Computed values

OsSi (space group Pm$\bar{3}$m), unsupported (111) film with a thickness of 0.42 nm, made, 5 atomic layers, both faces Si-terminated, 300 K, current along [10-1] | r2SCAN meta-GGA (remark: not checked against measurements) | ballistic conductance per width: 4.79 G₀/nm | ballistic conductance per cross-sectional area: 0.875 ×10¹⁵ S/m² | ratio to the bulk's ballistic conductance per area: 1.92 | ratio to the bulk's conductivity (at the same constant relaxation time): 1.05
reaction of Ir(CH$_{3}$O)$_{2}$F$_{4}$ with CH$_{3}$OH to form Ir(CH$_{3}$O)$_{3}$F$_{3}$ and HF in the gas phase | r²SCAN-D4//ωB97X-D3(BJ) (remark: the same calculation in ωB97M-V missed its lab check on activation energies; strong spin-orbit coupling is left out) | activation enthalpy at 298 K (from separated reactants, quartet path): 158.0 kJ/mol
hydroxylated α-Al$_{2}$O$_{3}$(0001) (15.3 bridging OH nm⁻²), reaction O-H* + AlH3(NMe3) → O-AlH2(NMe3)* + H2 (first ligand exchange), 1.37 nm² cell | transition-state theory on r²SCAN+rVV10 (remark: this method missed its lab check on barriers; a higher saddle may lie on the way) | log10 of the rate constant of crossing the barrier in s⁻¹ (from the adsorbed state, 100 °C): 4.4 | log10 of the rate constant of crossing the barrier in s⁻¹ (from the adsorbed state, 200 °C): 6.2 | log10 of the rate constant of crossing the barrier in s⁻¹ (from the adsorbed state, 300 °C): 7.3 | log10 of the rate constant of crossing the barrier in s⁻¹ (from the adsorbed state, 400 °C): 8.1
β-Ga2O3 (space group C2/m), Zn on Ga's site next to a vacancy of O, charge +1, on the O site with 3 Ga at 1.84 to 1.94 Å and the Ga site with 4 O at 1.84 to 1.87 Å, atom: O with 2 Ga at 1.82 to 1.90 Å and 1 Zn at 1.84 Å, 1.8 Å from the defect | r²SCAN ΔSCF (remark: such values missed their lab check) | core-level O 1s binding-energy shift (relative to the same site in the perfect crystal): -0.10 eV | core-level O 1s binding-energy shift (relative to the mean over O's sites in the perfect crystal): 0.02 eV | initial-state part of the O 1s shift (relative to the same site in the perfect crystal): -0.05 eV | final-state (screening) part of the O 1s shift (relative to the same site in the perfect crystal): -0.05 eV
reactant complex of the gas-phase protolysis Ti(N(CH3)2)2Cl2 + HCOOH → Ti(N(CH3)2)(HCOO)Cl2 + HN(CH3)2, singlet | ωB97X-D3(BJ) | entropy at 298 K and 1 bar relative to the separated reactants: -171.3 J/(mol K) | Cl-H distance (additional bond between the two reactants): 2.10 Å | Cl-H Mayer bond order (additional bond between the two reactants): 0.15 | total Hirshfeld charge on the first reactant's atoms: -0.09 e
ZrCl4 adsorbed on bare Re(0001), coverage 0.95 per nm², intact | rev-vdW-DF2 (remark: the same calculation in r2SCAN+rVV10 missed its lab check) | adsorption energy (negative if bound): -2.48 eV
heavily germanium-doped BAs (F-43m, 2.3×10²¹ dopant atoms/cm³ on 6.25% of the boron sites), periodic array of neutral dopants, at the undoped r2SCAN lattice, no spin-orbit coupling | HSE06 on r²SCAN geometries (remark: not checked against measurements) | Fermi level above the conduction band edge (undoped host with as many electrons in rigid bands): 0.450 eV | density of states at the Fermi level (undoped host with as many electrons in rigid bands): 9.2e+21 per eV per cm³
Ruddlesden-Popper Sr$_{4}$Ti$_{3}$O$_{10}$ with 1 Sr replaced by La and 1 Ti replaced by Sc per 2 formula units, lowest arrangement found, stress-free, space group P1, the ideal Ruddlesden-Popper cell's axes a ≤ b | r²SCAN+rVV10 (remark: not checked against measurements; the Ruddlesden-Popper cell can't hold tilts that may lower it; includes local shifts around the defects) | mean polar displacement of Ti along a: 0.001 Å | mean polar displacement of Ti along b: 0.014 Å | mean polar displacement of Ti along c: 0.027 Å
hexagonal GaN, pair made of a Cd-for-Ga substitution and the N vacancy (Cd$_{Ga}$–V$_{N}$), charge +1, spin 1/2, about Cs symmetry, nucleus: Ga with 4 N at 1.89 to 1.96 Å, 3.18 Å from the atom with the most spin | PBEsol on HSE06 geometries (remark: this charge is never the stable one; rough, as it's sensitive to the k-mesh; the isotropic part lacks core polarization) | isotropic ⁶⁹Ga hyperfine coupling a: 17.6 MHz | axial ⁶⁹Ga hyperfine coupling b (A∥ = a + 2b): 1.00 MHz
the reaction Sc(Me-amd)Cp2* → Sc(CH3NC(CH3)NCH2)Cp2* + H* on Al/Sc-terminated Al3Sc(111) precovered with 6.9 CH3 per nm², 2.03 nm² cell, Me-amd: N,N'-dimethylacetamidinate | optB88-vdW//rev-vdW-DF2 (remark: the same calculation in rev-vdW-DF2 missed its lab check on clean surfaces' barriers) | activation barrier from the adsorbed reactant: 1.78 eV | energy of the transition state relative to the gas-phase reactant: 0.84 eV
SiH$_{4}$* → SiH$_{3}$* + H* on I-precovered, Si-terminated Mo$_{3}$Si(110) (6.7 I/nm²), 1.35 nm² cell | harmonic transition-state theory on r²SCAN+rVV10//rev-vdW-DF2 (remark: the same calculation in rev-vdW-DF2 missed its lab check on clean surfaces' barriers; the layer rearranges into a higher form than its reference, and a lower one may exist) | log10 of the backward rate constant in s⁻¹ (300 °C, per site at unit coverages): 9.4 | log10 of the reaction probability per collision from the gas (300 °C, if the layer doesn't block it): -8.5
hydroxylated monoclinic ZrO2(-111), with 4.5 bridging OH per nm², reaction O-H* + SiH2Cl2 → O-SiH2Cl* + HCl (first ligand exchange), 1.33 nm² cell | r²SCAN+rVV10 (remark: the saddle covers only part of the step) | H-Cl distance at the transition state (a bond that the reaction forms): 2.09 Å | Si-O distance at the transition state (a bond that the reaction forms): 1.69 Å | O-H distance at the transition state (a bond that the reaction breaks): 0.99 Å | Si-Cl distance at the transition state (a bond that the reaction breaks): 2.74 Å | lower bound on the transition state's imaginary frequency: 101 cm-1